We ran MACE-MPA-0 (machine-learned potential) on AlInN2 (#156) and found that its volume is 13.2 Å³ per atom.
We ran DFT-PBEsol on the (100) face of SnCu2Au (#40) (6.5 Å thick) and found that its D(E) averaged from about 0.2 eV below to about 0.2 eV above E_F is 0.395 states/eV per atom.